Calculated properties

## ScTlS₂ in P3̄m1, #164
r2SCAN+rVV10 results
total magnetic moment per atom: 0.00 μB per atom

## Pb5I2F8 in R3m
r2SCAN+rVV10 results
total magnetic moment per atom: 0.00 μB per atom

## Sr2SnSe4 in Ama2
r2SCAN+rVV10 results
total magnetic moment per atom: 0.00 μB per atom

## PdSr₂SiC₆ in P6̄m2, #187
r²SCAN results
total magnetic moment per atom: 0.00 μB per atom

## AuZnAgI₄ in I4̄, #82
r²SCAN results
total magnetic moment per atom: 0.00 μB per atom

## Na₃Ti₂Si₂O₁₂P in Cc, #9
r²SCAN results
total magnetic moment per atom: 0.00 μB per atom

## CdSiP₂ in Pna2₁, #33
r²SCAN results
total magnetic moment per atom: 0.00 μB per atom

## PdTeI in P4₂/mmc, #131
r2SCAN+rVV10 results
total magnetic moment per atom: 0.00 μB per atom

## TiNiSr₂O₆ in Fm3̄m, #225
r2SCAN+rVV10 results
total magnetic moment per atom: 0.00 μB per atom

## SnPtMgLi in F4̄3m, #216
r²SCAN results
total magnetic moment per atom: 0.00 μB per atom

## Cd₂Pt₂Sr in I4/mmm, #139
r²SCAN results
total magnetic moment per atom: 0.00 μB per atom

## Mn₂O₃ in R3̄, #148
r²SCAN results
total magnetic moment per atom: 0.00 μB per atom

## LaTcSi in P4/nmm
r²SCAN results
total magnetic moment per atom: 0.00 μB per atom

## SiIBr in Pnma
r2SCAN+D4 results
total magnetic moment per atom: 0.00 μB per atom

## CdAu₂Cs₂ in Immm, #71
r²SCAN results
total magnetic moment per atom: 0.00 μB per atom

## MgCu₂SiTe₄ in I4̄2m, #121
r2SCAN+rVV10 results
total magnetic moment per atom: 0.00 μB per atom